LAK on r2SCAN geometries predicts that an O atom (bonded to 2 Ga and 1 Zn; 3.39 Å from the defect) at an O vacancy (charge +2; the missing O was bonded to 1 In and 2 Zn; nearest metals In at 2.2 Å, Zn at 2.4 Å, Zn at 2.5 Å, Ga at 2.7 Å and Ga at 2.8 Å) in amorphous InGaZnO4 (remark: such values missed their lab check; a learned potential made the glass) has a quadrupole coupling C_Q of ¹⁷O of 5.79 MHz.